HSE06 ΔSCF on r²SCAN geometries gives the ($\mathrm{Cl_{O}}$ + $\mathrm{Si_{Zr}}$) complex in baddeleyite (ZrO$_2$) (charge +1, on the O site with 3 Zr at 2.05 to 2.16 Å, atom: O with 1 Si at 1.71 Å and 3 Zr at 2.14 to 2.32 Å, 1.7 Å from the defect) (remark: such values missed their lab check) an oxygen 1s core-electron binding energy minus its value at the same site in the defect-free lattice of 1.05 eV and an O 1s XPS chemical shift vs. the mean of all oxygen sites in the defect-free crystal of 1.30 eV. HSE06-D3(BJ)//r²SCAN+rVV10 gives the reaction OH* + CF3COOH → O2CCF3* + H2O (surface group's replacement) on hydroxylated bixbyite Y2O3(111), with 3.1 bridging OH per nm² (1.94 nm² cell) (remark: not checked against measurements) a reaction energy ΔE, separated reactants → separated products of -1.23 eV. r²SCAN ΔSCF on r²SCAN+rVV10 geometries predicts that a surface Zn atom (bonded to 3 O, and to N of the adsorbate; level with the adsorbate-free surface's top heavy atom; one of 2 alike) beside the adsorbed product of the step ZrCp(NMe2)3 → Zr(C5H5)(NMe2)2* + NMe2* on bare w-ZnO(10$\bar{1}$0) (coverage 0.75 × 10¹⁴ cm⁻²) (remark: its lab check passed, but had no case like this; the product may have lower forms) has a zinc 2p3/2 core-electron binding energy shift (ΔCEBE) from the same level in the substrate of 0.63 eV, an initial-state contribution to the Zn 2p3/2 core-level shift relative to the substrate peak of 0.83 eV and a Zn 2p3/2 core-level shift from the substrate line (final-state part only) of -0.20 eV. DD-r²SCAN gives the ($\mathrm{Al_{Hf}}$ + $\mathrm{Ti_{Hf}}$) complex in HfZrO$_4$ in Pc (ordered phase of the alloy, minimum-energy defect configuration at each q) (remark: not checked against measurements) a lowest eigenvalue of the elastic dipole tensor in charge state -1, with the Fermi level at the VBM (positive for lattice expansion) of -13.8 eV, an intermediate principal value of the elastic dipole tensor (positive = expansive) for charge state -1, Fermi level at the VBM of -10.2 eV and a largest principal value of the elastic dipole tensor in charge state -1 with the Fermi level at the VBM (positive for lattice expansion) of 2.2 eV. r²SCAN gives the ($\mathrm{C_{Si}}$ + $\mathrm{Pt_{Si}}$) complex in Si (lowest-energy configuration for each charge state) an Ω$_{rel}$ at q = 0 of -27.6 Å3, a slope of the defect formation energy versus biaxial strain in the (001) plane (tensile positive) for charge state 0 of 211 meV/%, a dE_f/dε for uniaxial stress ∥ [110] (ε > 0 in tension, q = 0, min. over orientations) of 34 meV/% and a strain derivative of the defect formation energy for uniaxial stress along [110] (tensile strain positive), charge state 0, maximum over defect orientations of 164 meV/%. ωB97M-V//ωB97X-D3(BJ) gives the gas-phase abstraction Mo((CH3)3CN)2Cl2 + SiH3 → Mo((CH3)3CN)2Cl + SiH3Cl (remark: this method missed its lab check on transition metals' reaction enthalpies) a heat of reaction ΔH at 298 K of -61.0 kJ/mol, a Gibbs free energy of reaction at 100 °C and 1 bar of -67.5 kJ/mol, a Gibbs free energy of reaction at 200 °C and 1 bar of -69.3 kJ/mol, a Gibbs free energy of reaction at 300 °C and 1 bar of -71.0 kJ/mol and a Gibbs free energy of reaction at 400 °C and 1 bar of -72.7 kJ/mol. r²SCAN on HSE06 geometries gives the ($\mathrm{F_{C}}$ + $\mathrm{Ge_{Si}}$) complex in 4H-SiC in P6$_3$mc (4H polytype, charge 0, spin 1/2, on the hexagonal site of Si and the quasi-cubic site of C, about C1 symmetry, nucleus: Si with 4 C at 1.86 to 1.89 Å, 3.33 Å from the atom with the most spin) a Voronoi spin population of the atom of 0.020 electrons. HSE predicts that extra F atom at an interstitial site near the amorphous HfO$_2$/amorphous InGaZn$_4$O$_7$ interface (3.3 Å into the amorphous InGaZn4O7 from interface 1, bonded to 1 In + 1 Zn at charge -1) (remark: one site in one model) has a M$_{tot}$ (spin) for charge state -1 of 0.00 Bohr magnetons, a nearest-neighbor distance of the F atom, to Zn, charge state -1 of 1.994 angstrom and an IAO charge of the F atom, charge state -1 of -0.74 e. DFT-LDA predicts that polar orthorhombic Hf$_{0.5}$Zr$_{0.5}$O$_2$ (space group 29) with cation-site Ga at 12.5% and compensating O vacancies on 3.12% of the O sublattice (epitaxial constraint: polar phase (001), biaxial strain 0%, orientation of lowest energy for this phase, 1 SQS, Hf$_{14}$Zr$_{14}$Ga$_4$O$_{62}$) (remark: not checked against measurements) has a pseudocubic lattice parameter, shortest axis of 4.975 angstrom, an intermediate pseudocubic lattice constant of 5.013 angstrom and a longest pseudocubic lattice parameter of 5.192 angstrom. HSE gives interstitial H near the interface of amorphous Al2O3 on amorphous Si3N4 (4.0 Å into the amorphous Si3N4 from interface 2, bonded to 1 N at charge +1, bonded to 1 N at charge -1) (remark: one site in one model; the H stays a proton, with its electrons on the stack's own atoms; this method missed its lab check) a Hubbard U of the defect level, U_eff, with q = 0 as the middle charge state of -4.76 eV. r²SCAN+rVV10 predicts that the band of the bend of OH bonded to Ti (mixed with the Ti-O stretch of OH bonded to Ti; the 4th highest in wavenumber of 4 such; one mode per cell) on hydroxylated anatase TiO$_2$(001) at a terminal-OH coverage of 4.7 per square nanometre (slab model with a cell area of 1.3 nm²) (remark: such values missed their lab check in r2SCAN+rVV10; the real surface's full reconstruction is left out; less sure, as it couples to atoms that were held) has a harmonic vibrational frequency of 617 cm⁻¹. LAK on r²SCAN geometries gives an O atom (bonded to 3 Ga; to 1 In and 2 Ga without the defect; 3.43 Å from the defect) at an O vacancy (charge +2; the missing O was bonded to 3 Ga; nearest metals Ga at 2.0 Å, Ga at 2.1 Å, Ga at 2.2 Å, In at 3.2 Å and Ga at 3.7 Å) in a-In-Ga-O (cation ratio In:Ga = 1:2) (remark: such values missed their lab check; a learned potential made the glass; includes a lasting rearrangement of the glass) a ¹⁷O quadrupolar coupling constant C_Q of 4.34 MHz. rev-vdW-DF2//r²SCAN+rVV10 predicts that the reaction OH* + N2H4 → NHNH2* + H2O (surface group's replacement) on β-Ga$_2$O$_3$(010), hydroxylated, terminal OH 5.8 nm⁻², bridging OH 5.8 nm⁻² (1.37 nm² simulation cell) (remark: not checked against measurements; the barrier may be largely the molecule's release from another site) has an energy barrier measured from the adsorbed state of 1.08 eV, a TS energy vs. separated reactants of -0.28 eV and a reverse activation energy from the adsorbed products of 0.02 eV. rev-vdW-DF2 predicts that SiHCl$_3$* → SiCl$_3$* + H* over Si-terminated CoSi$_2$(111) in the presence of 1.3 iPr-amd per nm² (1.49 nm² cell, iPr-amd: N,N'-diisopropylacetamidinate) (remark: this method missed its lab check on clean surfaces' barriers) has a transition-state energy relative to the adsorbed reactant of 0.81 eV and a transition-state energy relative to the gas-phase reactant of 0.39 eV. r²SCAN+rVV10 gives the reaction HF(g) → F(surface) + 1/2 H2(g) on rearranged bare-surface C54-TiSi$_2$(001) with 0.6 F atoms per nm² adsorbed (in-plane supercell area: 1.57 nm2) (remark: not checked against measurements; a rebuilt layer, which a real surface needn't reach) an average ΔE of reaction over the coverage range from zero to the present coverage of -1.96 eV. r²SCAN molecular dynamics predicts that one impact of a neutral 25 eV Xe atom on fluorinated monoclinic HfO$_2$($\bar{1}$11) with 18.3 × 10¹⁴ F atoms/cm² (incident at 90° to the surface plane, undeflected path 1.14 Å from F and 1.30 Å from Hf, respectively 1.0 Å above and 0.5 Å below the highest host atom, depth positive below that atom, target temperature 0 K) (remark: one trajectory, not a mean) has a projectile depth position (t = 66.1 fs) of -1.04 angstrom, a projectile depth position (t = 90.1 fs) of -0.71 angstrom, a projectile depth position (t = 165.1 fs) of -1.32 angstrom, a projectile depth position (t = 222.1 fs) of -2.49 angstrom, a projectile depth position (t = 249.1 fs) of -3.11 angstrom and a projectile depth position (t = 303.1 fs) of -4.38 angstrom.